DFT-r2SCAN predicts that a neutral N vacancy (V_{N}) (site 3 of 3) in Hf₂Zr₂N₃ (No. 160) (28-atom supercell, elemental reference states) (remark: doubtful: it includes the strain energy of another functional's geometry) has a ΔEf of 3.67 eV.

DFT-PBEsol predicts that a (0001) film of Ti (about 12 Å thick, with Zr for the outermost Ti) has a density of states N(E) averaged over approximately EF ± 0.2 eV of 0.896 states/eV per atom.

PBEsol+D3(BJ) gives a Bi-on-Se substitution (Bi_{Se}) (site 3 of 3) in ordered SnS₁.₂₅Se₀.₇₅ (No. 6) (substitution level 1/6) (remark: doubtful: it includes the strain energy of another functional's geometry) a ΔE_sub of 1.14 eV.

DFT-PBE gives the (0001) surface plane of Mn₃Sn (No. 194) (4.2 Å slab) (remark: doubtful: it includes the strain energy of another functional's geometry) a surface energy of 1.38 J/m2.

rSCAN gives corundum-type indium(III) oxide (remark: doubtful: it includes the strain energy of another functional's geometry) a formation enthalpy of -1.86 eV atom⁻¹. Experiment gives it a formation enthalpy of -925.92 kJ/mol (α, 298 K).

MACE-MPA-0 (machine-learned potential) gives ordered Al₂Sn₀.₅Ge₀.₅SiO₇ (No. 8) a Γ-point frequency of the computational cell's topmost phonon branch of 1103 cm^-1.

PET-MAD-S 1.6 (machine-learned potential) predicts that ordered Ge₁.₅Sn₁.₅N₄ (No. 174) has an average volume per atom of 14.3 Å³ per atom.

PBE+rVV10L gives the (100) surface plane of CaNiZnP₂ (No. 119) (7.7 Å slab) a WF of 3.72 eV.

DFT-r2SCAN predicts that In2AlGaO6 (R3) has an effective mass of electrons of 0.25 m_e.

DFT-PBE predicts that the (11-20) surface of HfVN2 (P-6m2) (5.9 Å film) has a mean NN distance of 1.998 Å, a slab thickness between the outermost nuclei of 4.582 Å and a minimum atomic pair distance r_min of 1.886 Å.

DFT (LDA) predicts that a sheet of ordered CrCl₁.₅Br₁.₅ (No. 146) (1 monolayer) (remark: doubtful) has an electron affinity χ of 4.87 eV.

PET-OMAD-S (machine-learned potential) gives the (11-20) surface of NaLiCl2 (R-3m) (7.5 Å film) a surface energy of 0.30 J/m2.